{"compound": "ordered Sr0.5Ca0.5O", "space_group": "No. 115", "method": "HSE06+BSE", "refractive index at 589 nm with excitons": 1.927}
{"compound": "Ta3Ti3C2N4", "space_group": "No. 156", "method": "optPBE-vdW", "density of states within about 0.4 eV of the Fermi level [states/eV per atom]": 0.393}
{"compound": "PtNb2Ta2", "space_group": "No. 8", "system": "+2.4% uniaxial deformation along [010]", "method": "SevenNet-l3i5 (machine-learned potential)", "volume [Å³ per atom]": 18}
{"compound": "SnTiS2Se2", "space_group": "No. 164", "method": "HSE06+D3(BJ)", "elastic constant C13 [GPa]": 14.44, "elastic constant C33 [GPa]": 51.16, "elastic constant C44 [GPa]": 13.08, "Poisson's ratio (Hill average)": 0.242}